Relaxed structures from a DFT study of these cases:
- H2 adsorbed on amorphous WO3 with 4.1 OH per nm² (a model of tungsten's native oxide), carrying the product of O-H* + Ru(C6H6)(chd) → O-Ru(C6H6)(chd·H)*
- the reaction Ru(C6H6)(chd·H)* + H2 → Ru(chd·H)(H2)* + C6H6 (with the co-reactant's H-H bond parted) on amorphous WO3 with 4.1 OH per nm² (a model of tungsten's native oxide), carrying the product of O-H* + Ru(C6H6)(chd) → O-Ru(C6H6)(chd·H)*
- the reaction Ru(C6H6)(chd·H)* + H2 → RuH(C6H6)* + chd·H2 on amorphous WO3 with 4.1 OH per nm² (a model of tungsten's native oxide), carrying the product of O-H* + Ru(C6H6)(chd) → O-Ru(C6H6)(chd·H)*

They can include metastable forms and reference structures, such as a clean host or a free molecule. Learned potentials proposed many of the starting structures, and made any amorphous part.

A slab (C12H22O75RuW24), relaxed in r2SCAN+rVV10 with the first 41 atoms held:
134
Lattice="13 0 0 -6.5 11.2583 0 0 0 30" pbc="T T F"
O 9.265 6.312 6
O 4.03 7.802 6.834
O 5.082 1.396 6.901
O 6.802 7.093 6.996
W 8.525 6.497 7.505
O 9.619 2.319 7.848
W 5.19 7.299 7.954
O -4.59 11.031 8.09
O 8.461 4.839 8.161
O -3.351 7.589 8.39
W 5.209 1.922 8.495
O -0.436 8.037 8.542
O 4.078 3.421 8.591
O 6.772 2.964 8.651
O 0 2.267 8.779
O 4.562 5.848 8.786
O 1.914 5.646 9.039
W 8.707 3.062 9.056
O 5.324 8.605 9.173
O 6.236 0.538 9.312
O -2.498 9.728 9.434
O 3.776 1.086 9.534
O 7.17 6.813 9.628
W -1.751 8.041 9.59
W 3.144 4.679 9.686
W -3.952 10.958 9.659
O -5.116 9.355 10.006
O -2.032 6.262 10.066
O 8.383 1.628 10.191
O 9.856 3.882 10.182
O 2.038 3.284 10.321
W 0.402 2.379 10.408
O 1.269 0.734 10.642
W 6.707 8.163 10.662
O -0.513 4.042 10.75
W 7.045 0.512 11.014
O 11.819 1.503 11.228
O 2.555 7.682 11.188
O 1.342 10.29 11.179
O 3.686 5.254 11.292
O -0.996 8.367 11.286
O 5.684 9.85 11.315
W -1.937 4.925 11.459
O 5.264 7.298 11.636
O 5.377 0.18 11.744
O -3.5 10.406 11.781
O 9.217 5.746 12.005
O 7.723 7.863 12.199
W 5.122 11.24 12.232
O -1.015 6.117 12.448
W 3.579 7.034 12.361
O 7.244 1.668 12.514
O 3.26 1.698 12.636
O 3.469 10.943 12.708
O 0.658 2.815 12.849
O 10.604 3.755 12.754
W 3.886 0.15 12.953
W -0.73 8.147 13.171
W 8.749 6.774 13.374
O -2.73 7.693 13.428
O 0.992 8.659 13.366
O 2.388 5.992 13.472
O 3.578 8.437 13.583
O -1.387 9.687 13.652
O 6.128 11.169 13.691
O 4.663 5.843 14.13
O 7.241 5.856 14.074
O 5.314 0.91 14.237
W 6.808 1.891 14.329
O 8.62 2.847 14.371
O 6.066 3.466 14.398
W 2.391 9.755 14.434
O 1.43 11.245 14.43
O 10.98 1.747 14.526
W 0.72 3.259 14.525
O -3.734 10.924 14.522
O 9.673 5.464 14.627
O 2.602 3.497 14.74
W 10.153 3.684 14.755
O -0.904 4.077 14.751
O -0.597 7.148 14.834
O 8.155 8.233 14.822
H -1.395 6.619 14.994
W 3.096 5.302 15.113
H 0.487 5.825 15.348
O 3.947 10.474 15.331
O 0.429 1.792 15.495
O 1.105 5.069 15.503
W 6.1 5.452 15.495
W 11.756 0.511 15.59
W -4.694 9.821 15.603
O 1.814 8.977 15.861
O 6.681 10.509 16.143
O 7.097 1.775 16.241
O 4.44 4.664 16.212
O 2.883 6.728 16.245
H 2.294 7.53 16.19
O 6.12 6.921 16.346
O 10.193 3.486 16.514
H 7.709 1.123 16.603
H 7.246 3.472 16.627
O 7.164 4.455 16.645
O -3.781 9.581 17.016
O 11.251 1.165 17.125
H -0.774 4.704 17.125
H 9.321 5.456 17.227
H -1.752 6.921 17.501
H 1.614 10.199 17.892
C -0.863 5.051 18.155
C 9.655 5.653 18.244
Ru 10.352 2.579 18.327
C -1.904 6.166 18.276
H 3.896 9.332 18.323
H 0.8 1.264 18.384
H 0.127 5.439 18.421
C 2.302 10.792 18.485
H 1.47 1.047 18.626
H 8.987 6.435 18.621
C 3.606 10.293 18.729
H 7.347 1.03 18.953
C 8.379 0.715 19.051
C -1.19 3.9 19.083
C 9.484 4.443 19.14
H -1.743 6.668 19.236
H -0.345 3.372 19.52
C 4.483 11.029 19.479
H 8.498 4.309 19.578
H 5.476 10.647 19.683
C 9.27 1.502 19.84
C 10.602 3.962 19.86
C 10.623 1.054 19.988
H 8.842 2.222 20.528
H 11.261 1.494 20.746
H 10.531 3.531 20.852

A slab (C12H22O75RuW24), relaxed in r2SCAN+rVV10 with the first 41 atoms held:
134
Lattice="13 0 0 -6.5 11.2583 0 0 0 30" pbc="T T F"
O 9.265 6.312 6
O 4.03 7.802 6.834
O 5.082 1.396 6.901
O 6.802 7.093 6.996
W 8.525 6.497 7.505
O 9.619 2.319 7.848
W 5.19 7.299 7.954
O -4.59 11.031 8.09
O 8.461 4.839 8.161
O -3.351 7.589 8.39
W 5.209 1.922 8.495
O -0.436 8.037 8.542
O 4.078 3.421 8.591
O 6.772 2.964 8.651
O 0 2.267 8.779
O 4.562 5.848 8.786
O 1.914 5.646 9.039
W 8.707 3.062 9.056
O 5.324 8.605 9.173
O 6.236 0.538 9.312
O -2.498 9.728 9.434
O 3.776 1.086 9.534
O 7.17 6.813 9.628
W -1.751 8.041 9.59
W 3.144 4.679 9.686
W -3.952 10.958 9.659
O -5.116 9.355 10.006
O -2.032 6.262 10.066
O 8.383 1.628 10.191
O 9.856 3.882 10.182
O 2.038 3.284 10.321
W 0.402 2.379 10.408
O 1.269 0.734 10.642
W 6.707 8.163 10.662
O -0.513 4.042 10.75
W 7.045 0.512 11.014
O 11.819 1.503 11.228
O 2.555 7.682 11.188
O 1.342 10.29 11.179
O 3.686 5.254 11.292
O -0.996 8.367 11.286
O 5.685 9.851 11.318
W -1.937 4.925 11.459
O 5.264 7.298 11.636
O 5.377 0.18 11.743
O -3.5 10.406 11.781
O 9.217 5.746 12.005
O 7.723 7.862 12.198
W 5.124 11.241 12.235
O -1.016 6.117 12.449
W 3.58 7.034 12.36
O 7.243 1.668 12.515
O 3.26 1.698 12.635
O 3.471 10.944 12.709
O 10.604 3.755 12.754
O 0.656 2.814 12.851
W 3.885 0.15 12.953
W -0.73 8.147 13.171
W 8.748 6.773 13.374
O -2.731 7.692 13.431
O 0.992 8.66 13.366
O 2.388 5.994 13.472
O 3.578 8.438 13.582
O -1.388 9.687 13.651
O 6.129 11.169 13.695
O 4.663 5.843 14.131
O 7.24 5.855 14.075
O 5.313 0.909 14.237
W 6.808 1.89 14.329
O 8.62 2.845 14.371
O 6.065 3.465 14.398
W 2.393 9.755 14.436
O 1.431 11.245 14.43
O 10.981 1.747 14.528
W 0.719 3.26 14.526
O -3.735 10.925 14.521
O 9.672 5.463 14.627
O 2.601 3.498 14.735
W 10.152 3.683 14.754
O -0.905 4.077 14.752
O -0.596 7.148 14.834
O 8.147 8.235 14.817
H -1.396 6.621 14.996
W 3.095 5.301 15.112
H 0.485 5.829 15.338
O 3.948 10.474 15.333
O 0.428 1.793 15.5
O 1.103 5.072 15.495
W 6.099 5.451 15.496
W 11.756 0.513 15.594
W -4.695 9.821 15.6
O 1.815 8.975 15.86
O 7.097 1.774 16.241
O 4.438 4.662 16.212
O 2.882 6.725 16.249
H 2.293 7.527 16.192
O 6.684 10.514 16.151
O 6.119 6.919 16.347
O 10.191 3.487 16.513
H 7.704 1.118 16.603
H 7.245 3.471 16.628
O 7.162 4.454 16.646
O -3.778 9.573 17.01
O 11.247 1.166 17.128
H -0.765 4.694 17.134
H 9.326 5.46 17.218
H -1.742 6.915 17.495
H 1.713 2.783 17.778
H 1.629 10.179 17.899
H 2.225 3.291 17.961
C -0.862 5.045 18.162
C 9.657 5.657 18.235
Ru 10.345 2.581 18.327
C -1.9 6.163 18.273
H 3.918 9.334 18.34
H 0.127 5.431 18.434
C 2.31 10.78 18.491
H 8.991 6.443 18.608
C 3.618 10.294 18.741
H 7.341 1.009 18.945
C 8.376 0.703 19.048
C -1.2 3.898 19.09
C 9.476 4.449 19.132
H -1.743 6.669 19.231
H -0.359 3.368 19.533
C 4.486 11.041 19.491
H 8.487 4.318 19.563
H 5.481 10.667 19.702
C 9.258 1.503 19.835
C 10.588 3.966 19.86
C 10.613 1.065 19.993
H 8.821 2.223 20.517
H 11.242 1.511 20.754
H 10.508 3.537 20.852

A slab (C12H20O75RuW24), relaxed in r2SCAN+rVV10 with the first 41 atoms held:
132
Lattice="13 0 0 -6.5 11.2583 0 0 0 30" pbc="T T F"
O 9.265 6.312 6
O 4.03 7.802 6.834
O 5.082 1.396 6.901
O 6.802 7.093 6.996
W 8.525 6.497 7.505
O 9.619 2.319 7.848
W 5.19 7.299 7.954
O -4.59 11.031 8.09
O 8.461 4.839 8.161
O -3.351 7.589 8.39
W 5.209 1.922 8.495
O -0.436 8.037 8.542
O 4.078 3.421 8.591
O 6.772 2.964 8.651
O 0 2.267 8.779
O 4.562 5.848 8.786
O 1.914 5.646 9.039
W 8.707 3.062 9.056
O 5.324 8.605 9.173
O 6.236 0.538 9.312
O -2.498 9.728 9.434
O 3.776 1.086 9.534
O 7.17 6.813 9.628
W -1.751 8.041 9.59
W 3.144 4.679 9.686
W -3.952 10.958 9.659
O -5.116 9.355 10.006
O -2.032 6.262 10.066
O 8.383 1.628 10.191
O 9.856 3.882 10.182
O 2.038 3.284 10.321
W 0.402 2.379 10.408
O 1.269 0.734 10.642
W 6.707 8.163 10.662
O -0.513 4.042 10.75
W 7.045 0.512 11.014
O 11.819 1.503 11.228
O 2.555 7.682 11.188
O 1.342 10.29 11.179
O 3.686 5.254 11.292
O -0.996 8.367 11.286
O 5.705 9.819 11.378
W -1.949 4.895 11.509
O 5.259 7.285 11.63
O 5.381 0.198 11.738
O -3.492 10.412 11.768
O 9.202 5.718 12.009
O 7.708 7.87 12.22
W 5.083 11.247 12.211
O -1.01 6.112 12.447
W 3.58 7.037 12.36
O 7.256 1.697 12.506
O 3.228 1.718 12.601
O 3.427 10.985 12.693
O 10.628 3.779 12.845
W 3.879 0.181 12.929
O 0.569 2.861 12.959
W -0.73 8.167 13.147
O -2.721 7.719 13.313
W 8.771 6.782 13.364
O 1 8.674 13.36
O 2.359 5.989 13.466
O 3.569 8.444 13.576
O 12.51 0.117 13.695
O -1.378 9.703 13.66
O 4.625 5.857 14.112
O 7.232 5.894 14.08
O 5.301 0.955 14.188
W 6.795 1.935 14.304
O 7.922 0.003 14.41
O 6.05 3.507 14.387
W 2.368 9.763 14.428
O 8.581 2.938 14.484
O -3.719 10.959 14.487
W 0.657 3.256 14.636
O 9.694 5.536 14.629
O 2.537 3.496 14.815
O -0.617 7.133 14.788
H -1.39 6.547 14.873
O -4.646 8.168 14.926
W 10.085 3.755 15.01
O -0.987 4.045 14.952
O 10.808 1.838 15.091
W 3.04 5.321 15.108
H 0.441 5.861 15.346
O 3.946 10.446 15.308
O 1.051 5.1 15.522
W 6.054 5.516 15.461
O 0.377 1.767 15.585
W -4.594 9.817 15.595
W 11.753 0.439 15.736
O 1.779 9.02 15.869
O 6.724 10.371 15.96
O 7.001 1.674 16.208
O 4.402 4.702 16.193
O 2.841 6.76 16.221
H 2.27 7.579 16.174
O 6.062 6.986 16.31
H 7.241 0.777 16.467
H -2.097 7.601 16.546
H 7.213 3.563 16.614
O 7.092 4.527 16.662
O 9.892 3.871 16.758
H -1.243 5.315 16.928
H 8.97 6.1 16.874
O -3.738 9.789 17.069
O 11.548 0.597 17.42
C -2.251 7.156 17.528
C -3.701 6.723 17.704
H -4.355 7.595 17.707
C -1.272 6.007 17.768
H 9.353 1.065 17.919
H -0.253 6.402 17.859
H 7.174 2.226 18.273
H -2.042 7.946 18.256
C 9.214 1.683 18.796
C 7.975 2.365 18.981
Ru 9.648 3.916 18.952
C 9.13 6.026 19.028
C -1.599 5.29 19.059
H 11.217 1.321 19.502
H -0.761 4.869 19.609
H 8.199 6.208 19.559
C 10.292 1.847 19.675
C -2.714 5.745 19.807
C 7.814 3.243 20.057
H 6.885 3.784 20.188
C 10.159 2.816 20.704
C 8.913 3.478 20.919
H -2.733 5.709 20.891
H 10.999 3.047 21.348
H 8.823 4.209 21.713

A slab (C12H20O75RuW24), relaxed in r2SCAN+rVV10 with the first 41 atoms held:
132
Lattice="13 0 0 -6.5 11.2583 0 0 0 30" pbc="T T F"
O 9.265 6.312 6
O 4.03 7.802 6.834
O 5.082 1.396 6.901
O 6.802 7.093 6.996
W 8.525 6.497 7.505
O 9.619 2.319 7.848
W 5.19 7.299 7.954
O -4.59 11.031 8.09
O 8.461 4.839 8.161
O -3.351 7.589 8.39
W 5.209 1.922 8.495
O -0.436 8.037 8.542
O 4.078 3.421 8.591
O 6.772 2.964 8.651
O 0 2.267 8.779
O 4.562 5.848 8.786
O 1.914 5.646 9.039
W 8.707 3.062 9.056
O 5.324 8.605 9.173
O 6.236 0.538 9.312
O -2.498 9.728 9.434
O 3.776 1.086 9.534
O 7.17 6.813 9.628
W -1.751 8.041 9.59
W 3.144 4.679 9.686
W -3.952 10.958 9.659
O -5.116 9.355 10.006
O -2.032 6.262 10.066
O 8.383 1.628 10.191
O 9.856 3.882 10.182
O 2.038 3.284 10.321
W 0.402 2.379 10.408
O 1.269 0.734 10.642
W 6.707 8.163 10.662
O -0.513 4.042 10.75
W 7.045 0.512 11.014
O 11.819 1.503 11.228
O 2.555 7.682 11.188
O 1.342 10.29 11.179
O 3.686 5.254 11.292
O -0.996 8.367 11.286
O 5.686 9.851 11.318
W -1.937 4.926 11.459
O 5.263 7.299 11.636
O 5.377 0.18 11.743
O -3.501 10.406 11.781
O 9.218 5.746 12.005
O 7.723 7.862 12.198
W 5.124 11.241 12.235
O -1.016 6.117 12.449
W 3.579 7.034 12.36
O 7.243 1.669 12.514
O 3.26 1.698 12.636
O 3.471 10.944 12.71
O 10.605 3.755 12.754
O 0.656 2.814 12.853
W 3.886 0.15 12.953
W -0.73 8.147 13.171
W 8.748 6.773 13.374
O -2.731 7.693 13.43
O 0.992 8.66 13.366
O 2.387 5.993 13.473
O 3.577 8.437 13.583
O -1.388 9.687 13.652
O 6.13 11.17 13.695
O 4.663 5.843 14.13
O 7.24 5.855 14.074
O 5.313 0.909 14.237
W 6.808 1.89 14.328
O 8.62 2.846 14.369
O 6.065 3.465 14.398
W 2.393 9.756 14.435
O 1.431 11.246 14.429
O 10.982 1.748 14.528
W 0.718 3.261 14.529
O -3.735 10.925 14.521
O 9.672 5.464 14.627
O 2.6 3.498 14.74
W 10.152 3.684 14.754
O -0.905 4.08 14.753
O -0.597 7.149 14.835
O 8.147 8.235 14.816
H -1.395 6.62 14.994
W 3.095 5.303 15.113
H 0.486 5.826 15.35
O 3.948 10.475 15.333
O 0.428 1.795 15.503
O 1.104 5.07 15.505
W 6.099 5.452 15.494
W 11.756 0.514 15.595
W -4.696 9.821 15.6
O 1.815 8.977 15.86
O 7.097 1.774 16.24
O 4.439 4.664 16.212
O 2.883 6.729 16.245
H 2.295 7.532 16.189
O 6.683 10.514 16.15
O 6.12 6.92 16.345
O 10.188 3.487 16.513
H 7.705 1.118 16.602
H 7.245 3.471 16.627
O 7.162 4.454 16.645
O -3.779 9.572 17.009
O 11.244 1.166 17.128
H -0.778 4.703 17.13
H 9.317 5.458 17.22
H -1.756 6.921 17.501
H 1.63 10.176 17.899
C -0.871 5.05 18.159
C 9.647 5.655 18.238
Ru 10.341 2.581 18.327
C -1.912 6.166 18.276
H 3.919 9.333 18.34
H 0.118 5.438 18.43
C 2.311 10.778 18.491
H 8.978 6.439 18.611
C 3.618 10.293 18.741
H 7.34 1.006 18.945
C 8.376 0.701 19.048
C -1.204 3.9 19.086
C 9.471 4.447 19.135
H -1.754 6.669 19.236
H -0.361 3.37 19.525
C 4.486 11.04 19.491
H 8.483 4.314 19.568
H 5.482 10.668 19.701
C 9.257 1.501 19.836
C 10.585 3.965 19.859
C 10.612 1.064 19.993
H 8.819 2.221 20.518
H 11.241 1.511 20.754
H 10.509 3.535 20.851

A slab (C6H16O75RuW24), relaxed in r2SCAN+rVV10 with the first 41 atoms held:
122
Lattice="13 0 0 -6.5 11.2583 0 0 0 30" pbc="T T F"
O 9.265 6.312 6
O 4.03 7.802 6.834
O 5.082 1.396 6.901
O 6.802 7.093 6.996
W 8.525 6.497 7.505
O 9.619 2.319 7.848
W 5.19 7.299 7.954
O -4.59 11.031 8.09
O 8.461 4.839 8.161
O -3.351 7.589 8.39
W 5.209 1.922 8.495
O -0.436 8.037 8.542
O 4.078 3.421 8.591
O 6.772 2.964 8.651
O 0 2.267 8.779
O 4.562 5.848 8.786
O 1.914 5.646 9.039
W 8.707 3.062 9.056
O 5.324 8.605 9.173
O 6.236 0.538 9.312
O -2.498 9.728 9.434
O 3.776 1.086 9.534
O 7.17 6.813 9.628
W -1.751 8.041 9.59
W 3.144 4.679 9.686
W -3.952 10.958 9.659
O -5.116 9.355 10.006
O -2.032 6.262 10.066
O 8.383 1.628 10.191
O 9.856 3.882 10.182
O 2.038 3.284 10.321
W 0.402 2.379 10.408
O 1.269 0.734 10.642
W 6.707 8.163 10.662
O -0.513 4.042 10.75
W 7.045 0.512 11.014
O 11.819 1.503 11.228
O 2.555 7.682 11.188
O 1.342 10.29 11.179
O 3.686 5.254 11.292
O -0.996 8.367 11.286
O 5.695 9.823 11.365
W -1.936 4.923 11.477
O 5.247 7.285 11.631
O 5.372 0.186 11.735
O -3.507 10.408 11.769
O 9.206 5.727 11.974
O 7.687 7.842 12.209
W 5.106 11.245 12.23
W 3.579 7.037 12.361
O 7.232 1.669 12.515
O -1.009 6.122 12.45
O 3.248 1.708 12.628
O 3.451 10.981 12.726
O 10.639 3.773 12.796
W 3.879 0.157 12.932
O 0.6 2.872 12.962
W -0.732 8.168 13.165
O -2.749 7.743 13.306
W 8.78 6.759 13.358
O 0.99 8.67 13.38
O 2.404 5.976 13.497
O 3.565 8.443 13.582
O 12.564 0.054 13.697
O -1.385 9.71 13.655
O 7.245 5.833 14.083
O 5.3 0.92 14.231
O 4.668 5.877 14.176
W 6.803 1.872 14.327
O 8.6 2.888 14.323
O 6.066 3.457 14.433
O 7.934 0.008 14.45
W 2.402 9.77 14.453
O -3.741 10.932 14.488
W 0.676 3.271 14.641
O 9.709 5.53 14.565
O 2.56 3.507 14.842
W 10.108 3.691 14.829
O -0.68 7.162 14.822
O 10.86 1.815 14.91
O -0.963 4.066 14.923
H -1.452 6.576 14.911
O 8.239 8.186 14.86
W 3.079 5.321 15.15
O 3.961 10.452 15.337
H 0.452 5.861 15.39
O 1.073 5.11 15.548
W 6.105 5.43 15.476
O 0.382 1.784 15.591
W -4.642 9.804 15.587
W 11.754 0.479 15.759
O 1.813 8.991 15.87
O 6.716 10.432 16.079
O 7.086 1.777 16.24
O 4.443 4.672 16.227
H 2.309 7.566 16.228
O 2.883 6.748 16.272
O 6.229 6.85 16.398
H 7.699 1.153 16.641
H 7.131 3.371 16.586
O 9.822 3.812 16.558
O 7.183 4.365 16.67
O -3.715 9.652 17.008
O 11.396 0.809 17.384
H -1.426 5.471 17.532
H 9.018 6.461 17.458
H -1.929 7.794 17.822
Ru 8.758 4.493 18.206
H -4.359 7.876 18.386
C -3.806 6.943 18.476
C -1.602 5.778 18.569
C -2.296 7.138 18.612
H 8.658 3.01 18.671
H -0.611 5.835 19.032
H 7.512 4.215 19.091
C -2.41 4.714 19.286
H -1.892 3.787 19.511
C 8.63 6.071 19.553
H -2.1 7.633 19.567
C 9.484 5.061 20.097
H 7.729 6.373 20.071
H 9.174 4.471 20.95

A slab (C12H22O75RuW24), relaxed in r2SCAN+rVV10 with the first 41 atoms held:
134
Lattice="13 0 0 -6.5 11.2583 0 0 0 30" pbc="T T F"
O 9.265 6.312 6
O 4.03 7.802 6.834
O 5.082 1.396 6.901
O 6.802 7.093 6.996
W 8.525 6.497 7.505
O 9.619 2.319 7.848
W 5.19 7.299 7.954
O -4.59 11.031 8.09
O 8.461 4.839 8.161
O -3.351 7.589 8.39
W 5.209 1.922 8.495
O -0.436 8.037 8.542
O 4.078 3.421 8.591
O 6.772 2.964 8.651
O 0 2.267 8.779
O 4.562 5.848 8.786
O 1.914 5.646 9.039
W 8.707 3.062 9.056
O 5.324 8.605 9.173
O 6.236 0.538 9.312
O -2.498 9.728 9.434
O 3.776 1.086 9.534
O 7.17 6.813 9.628
W -1.751 8.041 9.59
W 3.144 4.679 9.686
W -3.952 10.958 9.659
O -5.116 9.355 10.006
O -2.032 6.262 10.066
O 8.383 1.628 10.191
O 9.856 3.882 10.182
O 2.038 3.284 10.321
W 0.402 2.379 10.408
O 1.269 0.734 10.642
W 6.707 8.163 10.662
O -0.513 4.042 10.75
W 7.045 0.512 11.014
O 11.819 1.503 11.228
O 2.555 7.682 11.188
O 1.342 10.29 11.179
O 3.686 5.254 11.292
O -0.996 8.367 11.286
O 5.702 9.819 11.375
W -1.949 4.895 11.51
O 5.26 7.284 11.63
O 5.381 0.199 11.739
O -3.492 10.414 11.768
O 9.202 5.716 12.011
O 7.708 7.869 12.22
W 5.083 11.246 12.21
O -1.009 6.112 12.447
W 3.581 7.038 12.36
O 7.256 1.698 12.506
O 3.229 1.72 12.602
O 3.427 10.985 12.694
O 10.63 3.78 12.847
W 3.879 0.183 12.93
O 0.57 2.872 12.959
W -0.73 8.167 13.147
O -2.721 7.716 13.315
W 8.77 6.781 13.365
O 1 8.673 13.361
O 2.362 5.989 13.464
O 3.568 8.444 13.576
O 12.511 0.11 13.694
O -1.381 9.702 13.66
O 4.625 5.859 14.115
O 7.232 5.893 14.082
O 5.301 0.955 14.189
W 6.795 1.936 14.303
O 7.922 0.003 14.41
O 6.047 3.507 14.383
W 2.367 9.763 14.43
O 8.579 2.936 14.486
O -3.721 10.96 14.487
W 0.657 3.258 14.638
O 9.693 5.533 14.631
O 2.536 3.496 14.824
O -0.617 7.133 14.789
H -1.39 6.549 14.877
O -4.649 8.17 14.924
W 10.085 3.753 15.012
O -0.988 4.043 14.961
O 10.808 1.835 15.08
W 3.04 5.323 15.108
H 0.44 5.87 15.33
O 3.944 10.447 15.313
O 1.049 5.109 15.509
W 6.053 5.514 15.463
O 0.378 1.76 15.574
W -4.597 9.818 15.595
W 11.753 0.441 15.733
O 1.777 9.019 15.87
O 6.721 10.369 15.964
O 6.996 1.675 16.209
O 4.4 4.702 16.195
O 2.84 6.759 16.225
H 2.269 7.577 16.178
O 6.063 6.982 16.313
H 7.212 0.773 16.472
H -2.099 7.585 16.546
H 7.202 3.556 16.62
O 7.088 4.52 16.663
O 9.891 3.863 16.76
H 8.97 6.081 16.854
H -1.238 5.303 16.964
O -3.74 9.787 17.068
O 11.553 0.618 17.416
C -2.266 7.147 17.529
C -3.716 6.71 17.684
H -4.374 7.58 17.67
C -1.285 6.005 17.796
H 9.342 1.069 17.919
H -0.27 6.407 17.9
H 0.517 2.972 18.054
H 1.066 3.444 18.23
H 7.158 2.218 18.283
H -2.073 7.945 18.253
C 9.202 1.684 18.798
C 7.961 2.359 18.988
Ru 9.629 3.917 18.959
C 9.092 6.025 19.012
C -1.634 5.302 19.089
H 11.209 1.326 19.499
H 8.149 6.205 19.522
C 10.282 1.85 19.675
H -0.806 4.89 19.659
C -2.765 5.758 19.813
C 7.802 3.236 20.066
H 6.873 3.776 20.199
C 10.148 2.814 20.708
C 8.9 3.47 20.929
H -2.803 5.734 20.896
H 10.989 3.044 21.352
H 8.81 4.196 21.727

A slab (C12H20O75RuW24), relaxed in r2SCAN+rVV10 with the first 41 atoms held:
132
Lattice="13 0 0 -6.5 11.2583 0 0 0 30" pbc="T T F"
O 9.265 6.312 6
O 4.03 7.802 6.834
O 5.082 1.396 6.901
O 6.802 7.093 6.996
W 8.525 6.497 7.505
O 9.619 2.319 7.848
W 5.19 7.299 7.954
O -4.59 11.031 8.09
O 8.461 4.839 8.161
O -3.351 7.589 8.39
W 5.209 1.922 8.495
O -0.436 8.037 8.542
O 4.078 3.421 8.591
O 6.772 2.964 8.651
O 0 2.267 8.779
O 4.562 5.848 8.786
O 1.914 5.646 9.039
W 8.707 3.062 9.056
O 5.324 8.605 9.173
O 6.236 0.538 9.312
O -2.498 9.728 9.434
O 3.776 1.086 9.534
O 7.17 6.813 9.628
W -1.751 8.041 9.59
W 3.144 4.679 9.686
W -3.952 10.958 9.659
O -5.116 9.355 10.006
O -2.032 6.262 10.066
O 8.383 1.628 10.191
O 9.856 3.882 10.182
O 2.038 3.284 10.321
W 0.402 2.379 10.408
O 1.269 0.734 10.642
W 6.707 8.163 10.662
O -0.513 4.042 10.75
W 7.045 0.512 11.014
O 11.819 1.503 11.228
O 2.555 7.682 11.188
O 1.342 10.29 11.179
O 3.686 5.254 11.292
O -0.996 8.367 11.286
O 5.694 9.828 11.354
W -1.94 4.909 11.482
O 5.252 7.29 11.633
O 5.372 0.176 11.737
O -3.506 10.408 11.779
O 9.2 5.718 11.992
O 7.7 7.854 12.209
W 5.106 11.243 12.226
W 3.578 7.033 12.36
O 7.219 1.675 12.51
O -1.013 6.12 12.451
O 3.249 1.702 12.641
O 3.453 10.968 12.719
O 10.647 3.753 12.777
W 3.887 0.154 12.942
O 0.597 2.856 12.935
W -0.738 8.153 13.155
O -2.743 7.718 13.335
W 8.763 6.757 13.362
O 0.988 8.663 13.376
O 2.37 5.985 13.481
O 3.562 8.436 13.584
O 12.57 0.032 13.695
O -1.386 9.691 13.66
O 4.637 5.85 14.134
O 7.224 5.865 14.077
O 5.308 0.916 14.235
W 6.794 1.91 14.326
O 8.577 2.902 14.32
O 7.936 0.002 14.435
O 6.036 3.476 14.425
W 2.38 9.758 14.44
O -3.726 10.922 14.513
W 0.663 3.268 14.612
O 9.687 5.517 14.605
O 10.862 1.789 14.845
O 2.545 3.503 14.827
O -0.65 7.127 14.812
W 10.083 3.698 14.865
O -0.972 4.064 14.899
H -1.418 6.531 14.866
O 8.246 8.187 14.873
W 3.061 5.318 15.122
H 0.452 5.87 15.313
O 3.955 10.44 15.333
O 1.053 5.111 15.529
W 6.079 5.486 15.486
O 0.38 1.786 15.571
W -4.643 9.801 15.605
W 11.739 0.471 15.714
O 1.793 9.001 15.875
O 6.713 10.437 16.073
O 7.108 1.774 16.235
O 4.418 4.693 16.216
H 2.295 7.568 16.184
O 2.857 6.745 16.258
O 6.091 6.956 16.335
H 7.651 1.038 16.534
H 7.266 3.535 16.61
O 9.901 3.664 16.577
O 7.141 4.506 16.676
H -2.528 7.229 16.866
O -3.743 9.642 17.048
H -1.008 5.238 17.061
O 11.4 0.83 17.351
H -1.02 7.824 17.538
C -1.879 7.182 17.741
C -1.372 5.753 17.948
H -2.394 5.143 18.085
H 9.929 2.248 18.354
H -3.706 7.459 18.859
H 8.059 3.761 19.007
H 0.475 5.062 19.022
C -2.633 7.617 18.992
C -0.47 5.584 19.108
H -2.511 8.691 19.159
C 9.923 2.691 19.339
C 8.854 3.562 19.716
H 11.823 1.833 19.859
Ru -2.247 4.72 19.855
C 11.021 2.482 20.184
C -2.154 6.866 20.216
C -0.849 6.3 20.271
C 8.878 4.212 20.958
H 8.082 4.89 21.237
H -0.259 6.243 21.18
H -2.58 7.198 21.16
C 11.104 3.224 21.389
C 10.032 4.079 21.78
H -1.016 3.154 22.017
H 10.114 4.658 22.691
